Calculated properties

Task: estimate the ωB97M-V//r2SCAN+rVV10 result for the reaction O-H* + (O)2BCl* → (O)3B* + HCl (later ligand exchange; following O-H* + BCl3 → O-BCl2* + HCl and then O-H* + O-BCl2* → (O)2BCl* + HCl; the grafted B is bonded to two O and one OH of the surface) on hydroxylated α-Al2O3(0001) with 15.3 bridging OH/nm² (slab model with a 1.37 nm² lateral cell) (remark: not checked against measurements).
Answer: reaction energy (to the separated products) 0.34 eV, reaction energy (to the adsorbed products, before desorption) -0.10 eV and desorption energy of the gaseous product 0.44 eV

Task: estimate the DFT-r2SCAN result for an In atom (bonded to 6 O; to 5 O without the defect; 2.55 Å from the defect) at interstitial H (charge -1; as a hydroxyl; nearest metals Ga at 2.4 Å, In at 2.5 Å, In at 2.6 Å, Ga at 2.6 Å and Ga at 2.8 Å) in amorphous oxide of In and Ga in the atomic ratio 1:1 (remark: not checked against measurements; a learned potential made the glass; it may ionize in a larger cell; metals trap two of the electrons, and in HSE06 such forms are almost never as stable as charge +1; includes a lasting rearrangement of the glass; without the cell's charged background, about 0.2 eV higher per unit of positive charge; with the core hole its sign may differ).
Answer: initial-state In 1s binding-energy shift (relative to its element's mean in the defect-free film) -0.66 eV and initial-state In 1s binding-energy shift (relative to the same atom without the defect) -0.44 eV

Task: estimate the RPBE//rev-vdW-DF2 result for Si2H6* → SiH3SiH2* + H* on Si-terminated IrSi(011) (b < a < c) with 7.6 Si nm⁻² preadsorbed (slab area 1.57 × 10⁻¹⁴ cm² per cell) (remark: not checked against measurements).
Answer: reaction energy (each species adsorbed separately) -0.98 eV

Q: What does rev-vdW-DF2 give for O3* on tmm-precovered Ru(0001) (2.0 tmm/nm²) (1.02 nm² cell, tmm: trimethylenemethane) (remark: this method missed its lab check on clean surfaces; an adsorbed state may be short-lived; it may split as it lands)?
A: The adsorption energy (negative if bound) is -3.19 eV.

Q: What does DFT-r2SCAN give for an O atom (bonded to 2 In and 2 Ga; 3.19 Å from the defect) at an O vacancy (charge +2; the missing O was bonded to 2 In and 1 Ga; nearest metals In at 2.1 Å, In at 2.4 Å, Ga at 2.8 Å, Ga at 3.1 Å and Zn at 3.3 Å) in a-In–Ga–Zn–O with cation ratio In:Ga:Zn = 2:3:1 (remark: such values missed their lab check; a learned potential made the glass; includes a lasting rearrangement of the glass)?
A: The quadrupole coupling C_Q of ¹⁷O is 4.06 MHz and the field-gradient asymmetry η is 0.68.

Task: estimate the rev-vdW-DF2 result for the reaction RhCp(CO)* → Rh(Cp)* + CO* on Rh(100).
Answer: Rh-O distance in the transition state (breaking bond) 2.84 Å, magnitude of the transition state's imaginary frequency (rigid slab) 83 cm-1, net Bader charge on the adsorbate in the transition state -0.44 e and zero-point correction to the forward barrier 0.00 eV

Task: estimate the r2SCAN+rVV10 result for an antiparallel bilayer of CdI2-type ZnBr2 on GaSe sliding from AbbA BaC to AbbA CbA stacking (atomic planes listed from the bottom, A/B/C for anions, layers strained to share one in-plane unit cell) (remark: not checked against measurements; rough, as the fitted sliding curve is poor).
Answer: sliding barrier (out of AbbA BaC stacking) 12.43 meV per unit cell, sliding barrier per area (out of AbbA BaC stacking) 1.026 meV/Å² and sliding barrier (out of AbbA CbA stacking) 11.43 meV per unit cell

Task: estimate the r2SCAN+rVV10 result for RuCp2 adsorbed on GaN(0001), with three F for every four top Ga atoms (associative (non-dissociative) adsorption at 0.95 nm⁻²) (remark: the slab has an unscreened polarization field; a bond of the surface opens).
Answer: net Bader charge on the adsorbate 0.45 e and vacuum level shift on adsorption -1.47 eV

Task: estimate the r2SCAN ΔSCF result for a Mg_{Ga}-Hf_{Ga} pair in beta-gallium(III) oxide (charge 0, on the Ga site with 6 O at 1.94 to 2.07 Å, atom: O with 2 Ga at 1.86 to 2.02 Å, 1 Hf at 2.10 Å and 1 Mg at 2.19 Å, 2.1 Å from the defect) (remark: such values missed their lab check).
Answer: core-level O 1s binding-energy shift (relative to the same site in the perfect crystal) -0.02 eV, core-level O 1s binding-energy shift (relative to the mean over O's sites in the perfect crystal) 0.09 eV, initial-state part of the O 1s shift (relative to the same site in the perfect crystal) -0.20 eV and final-state (screening) part of the O 1s shift (relative to the same site in the perfect crystal) 0.18 eV

Task: estimate the RPBE on r2SCAN geometries result for vacancy-assisted La migration in Ti2AlC (P63/mmc) (occupying the Al lattice site, associated with a missing Al atom) (remark: the same calculation in r2SCAN missed its lab check; diffusion in real samples may be far faster).
Answer: activation energy of diffusion with equilibrium vacancies (against bulk Al) 3.09 eV

Q: What does harmonic transition-state theory on optB88-vdW//rev-vdW-DF2 give for H transfer to the surface (SiH3CH3* → SiH2CH3* + H*) on the Si-terminated TaSi2(10-12) slab with a preadsorbed Br layer of 7.9 atoms nm⁻² (slab area 1.53 × 10⁻¹⁴ cm² per cell) (remark: the same calculation in rev-vdW-DF2 missed its lab check on clean surfaces' barriers; the surface itself rearranges; an adsorbed state may be short-lived; the layer has a lower arrangement that the search missed; the layer rearranges into a higher form than its reference, and a lower one may exist; may include a further rebuilding of the surface; only an estimate, as no saddle converged)?
A: The log10 of the forward rate constant in s⁻¹ (200 °C) is -2.0, the log10 of the forward rate constant in s⁻¹ (300 °C) is 0.3 and the log10 of the forward rate constant in s⁻¹ (400 °C) is 1.9.

Task: estimate the r2SCAN+rVV10 result for a single Fe atom adsorbed at the B step edge (triangular microfacet) of Cu(111).
Answer: energy at the step's foot relative to the terrace -0.792 eV

Q: What does ωB97M-V/SMD//B3LYP-D4 with no outer waters give for the aqueous [Ca(C2H4NO2)(OH)(H2O)5] complex (capped trigonal prismatic, singlet, ligand bound by 1 carboxyl O; ligand, in any protonation state: glycinate)?
A: The intrinsic atomic orbital charge on Ca is 1.76 e, the intrinsic atomic orbital charge on the glycinate ligand is -0.77 e, the intrinsic atomic orbital charge on the hydroxide ligand is -0.82 e, the mean intrinsic atomic orbital charge per water ligand is -0.04 e and the intrinsic atomic orbital charge on the most positive H is 0.428 e.

Q: What does ωB97X-D3(BJ) give for the pre-reaction complex of the gas-phase protolysis MoCl5 + CH3C(O)OH → Mo(CH3C(O)O)Cl4 + HCl (spin multiplicity 2)?
A: The H-Cl distance (bond that the reaction forms) is 2.03 Å and the H-Cl Mayer bond order (bond that the reaction forms) is 0.17.

Q: What does harmonic transition-state theory on rev-vdW-DF2 give for SiH3Cl(ads) → SiH3(ads) + Cl(ads) on Si-terminated Mo3Si(110), CO-precovered at 3.0 nm⁻² (slab area 1.35 × 10⁻¹⁴ cm² per cell) (remark: this method missed its lab check on clean surfaces' barriers)?
A: The log10 of the forward rate constant in s⁻¹ (200 °C) is 10.3, the log10 of the forward rate constant in s⁻¹ (300 °C) is 10.7, the log10 of the forward rate constant in s⁻¹ (400 °C) is 11.0, the log10 of the backward rate constant in s⁻¹ (300 °C, per site at unit coverages) is 10.3 and the log10 of the reaction probability per collision from the gas (300 °C, if the layer doesn't block it) is 0.0.

Q: What does DFT-r2SCAN give for R3m InGaZnO4 with 25% of the Zn atoms replaced by B (3.1×10²¹ cm⁻³) (crystal with Ga and Zn in separate layers, periodic array of neutral dopants, at the undoped r2SCAN lattice, a competing form, site symmetry 3m) (remark: not checked against measurements)?
A: The energy relative to the preferred form with site symmetry m is 0.17 eV, the mean nearest-neighbor distance of B is 1.545 Å, the shortest nearest-neighbor distance of B is 1.529 Å, the longest nearest-neighbor distance of B is 1.551 Å and the displacement of B from the lattice site is 0.05 Å.

Task: estimate the TASK on r2SCAN geometries result for selenium-doped GaAlAs2 (P-4m2) with [Se_As] = 1.4×10²¹ cm⁻³ (6.25% of that sublattice) (long-range-ordered alloy, regularly spaced neutral dopants, constrained to the pristine r2SCAN cell, no SO coupling) (remark: not checked against measurements).
Answer: energy of the conduction valley at Γ relative to the band edge (undoped host) 0.159 eV, change on doping in the energy of the conduction valley at Γ relative to the band edge -0.039 eV, energy of the conduction valley at 0.94 of the way from Γ to M relative to the band edge (undoped host) 0.352 eV and change on doping in the energy of the conduction valley at 0.94 of the way from Γ to M relative to the band edge 0.026 eV

Q: What does r2SCAN on r2SCAN+rVV10 geometries give for a surface Hf atom (bonded to 5 O, and to C of the adsorbate; 1.0 Å below the adsorbate-free surface's top heavy atom) beside reacted CF2 (split into CF (on Hf and O) and F (on Hf)) on clean monoclinic HfO2(-111) slab (coverage 0.76 × 10¹⁴ cm⁻²) (remark: other products may be lower)?
A: The Bader charge of Hf (ground state) is 2.57 e and the Bader charge of Hf (with the core hole, counting its charge) is 2.67 e.

Q: What does DFT-HSE06 give for Fe on N's site in free-standing monolayer h-BN (remark: the conduction band edge is a weakly bound state; such values missed their lab check)?
A: The transition level below conduction band (+2/+1) is 6.91 eV, the transition level below conduction band (+1/0) is 3.84 eV and the transition level below conduction band (0/-1) is 1.07 eV.

Task: estimate the HSE06 (partly with r2SCAN force constants) + T-matrix and Boltzmann transport result for the P_{N} defect in β-silicon nitride (N site (Wyckoff 6h), charge state -2, off-centre P, phonon scattering by free carriers excluded, 1×10²⁰ defects cm⁻³, averaged over directions) (remark: the same calculation in r2SCAN missed its lab check on dopants that give free carriers; the defect's scattering is probably a little low; this method makes the pure crystal's conductivity far too high).
Answer: lattice thermal conductivity at 200 K 119 W/(m K), lattice thermal conductivity at 400 K 63.4 W/(m K) and lattice thermal conductivity at 600 K 46.0 W/(m K)

Task: estimate the HSE06 on r2SCAN geometries result for an In atom (bonded to 6 O; 3.63 Å from the defect) at interstitial H (charge -1; as a hydroxyl; nearest metals Ga at 2.4 Å, In at 2.5 Å, Ga at 2.7 Å, Zn at 2.7 Å and In at 2.7 Å) in a-In–Ga–Zn–O with cation ratio In:Ga:Zn = 2:1:1 (remark: such values missed their lab check, which had only other elements; a learned potential made the glass; metals trap two of the electrons, and in HSE06 such forms are almost never as stable as charge +1; includes a lasting rearrangement of the glass).
Answer: quadrupole coupling C_Q of ¹¹⁵In 46 MHz

Task: estimate the rev-vdW-DF2 result for Co(acac)2 adsorbed on Si-terminated CoSi2(111) precovered with 2.7 acac per nm² (1.49 nm² cell, acac: acetylacetonate) (remark: an adsorbed state may be short-lived; the search may have missed a lower arrangement of the layer).
Answer: net Bader charge on the adsorbate -0.25 e, work function change on adsorption 0.59 eV and highest harmonic wavenumber of the adsorbate 3095 cm-1

Q: What does HSE06 on r2SCAN geometries give for an In atom (bonded to 6 O; to 4 O without the defect; 2.59 Å from the defect) at interstitial H (charge +1; as a hydroxyl; nearest metals Zn at 2.3 Å, Zn at 2.5 Å, In at 2.6 Å, In at 2.9 Å and Zn at 2.9 Å) in amorphous oxide of In and Zn in the atomic ratio 1:3 (remark: such values missed their lab check, which had only other elements; a learned potential made the glass; includes a lasting rearrangement of the glass)?
A: The quadrupole coupling C_Q of ¹¹⁵In is -250 MHz.

Q: What does PBEsol at r2SCAN's lattice give for a Sc_{Hf}-N_{O} pair in HfZrO4 (HZO) (Pc) (polar o-phase, alternating Hf/Zr (001) layers, q = +1, 3-coordinate O site, defect point group C1)?
A: The bond length N-O (at the defect) is 1.385 Å.

Task: estimate the DFT-HSE06 result for C on Zr's site in ZrSiO4 (I41/amd).
Answer: distance from the C atom to its nearest neighbour, O (charge 0) 1.28 Å, displacement of the C atom from the lattice site (charge 0) 1.47 Å, distance from the C atom to its nearest neighbour, O (charge -1) 1.37 Å, displacement of the C atom from the lattice site (charge -1) 1.17 Å, distance from the C atom to its nearest neighbour, O (charge -2) 1.21 Å and displacement of the C atom from the lattice site (charge -2) 0.82 Å

Q: What does binary-encounter-Bethe (BEB) theory on G0W0 levels//ωB97X-D3(BJ) give for gaseous SO2H2 (name: dihydridodioxosulfur) (remark: this method missed its lab check)?
A: The peak total electron-impact ionization cross section is 6.59 Å².

Q: What does RPBE on rescaled rev-vdW-DF2 geometries give for subsurface interstitial P under the Si-terminated C49-TiSi2(021) surface (axes a < c < b, 1.2 P atoms/nm², most stable site up to 2.37 Å deep) (remark: the same calculation in rev-vdW-DF2 missed its lab check on pure metals; the real surface would probably be partly covered by its own adatoms; a host atom moved far off its site; metastable, as a structure with a displaced host atom lies over 1 eV lower)?
A: The absorption energy (P taken from gaseous PH3 minus 3/2 H2, negative if exothermic) is 2.80 eV and the energy relative to P on the surface is 3.72 eV.

Q: What does ωB97M-V//ωB97X-D3(BJ) give for the gas-phase dissociation BH(iPr)2⁺ → BH(iPr)⁺ (rearranged) + iPr (remark: not checked against measurements)?
A: The dissociation energy at 0 K is 1.62 eV.

Task: estimate the DFT-r2SCAN result for an additional B atom in a-TaN (in one cell, at the highest saddle of the easiest endless path, with nearby atoms N 2.03, Ta 2.08, Ta 2.13, Ta 2.26, Ta 2.27, Ta 2.28, Ta 2.53 Å away, without zero-point energy) (remark: not checked against measurements; a most stable site has a host atom moved to another place, and a lower one may have been missed; for H in metallic glasses such barriers are mostly above the measured ones; a learned potential made the glass).
Answer: activation energy of diffusion 3.69 eV

Task: estimate the G0W0@ωB97X-D3(BJ)//ωB97X-D3(BJ) result for gaseous TiCpBr (name: bromo(cyclopentadienyl)titanium) (remark: not checked against measurements).
Answer: binding energy of occupied level 1 (counted from the highest, with levels of like energy grouped) 7.0 eV, binding energy of occupied level 2 (counted from the highest, with levels of like energy grouped) 7.8 eV, binding energy of occupied level 3 (counted from the highest, with levels of like energy grouped) 9.6 eV, binding energy of occupied level 4 (counted from the highest, with levels of like energy grouped) 10.1 eV, binding energy of occupied level 5 (counted from the highest, with levels of like energy grouped) 10.1 eV and binding energy of occupied level 6 (counted from the highest, with levels of like energy grouped) 10.8 eV

Task: estimate the DFT (LDA) result for polar orthorhombic (Pca21) HfO2 with La on 12.5% of the cation sites and Mo on 6.25% of the cation sites (stress-free, one quasi-random Hf26La4Mo2O64 cell, single domain, axis 1 the long one and 3 along the polarization as counted from fluorite) (remark: not checked against measurements).
Answer: piezoelectric constant d33,f of a clamped film (along c) -5.29 pm/V

Q: What does PBEsol on HSE06 geometries give for N on O's site next to Ti on Hf's site in HfSiO4 (I41/amd) (charge 0, spin 1/2, about Cs symmetry, nucleus: Hf with 7 O at 2.10 to 2.28 Å and 1 N at 2.31 Å, 2.31 Å from the atom with the most spin)?
A: The net spin on the atom (in its Voronoi cell) is -0.009 electrons.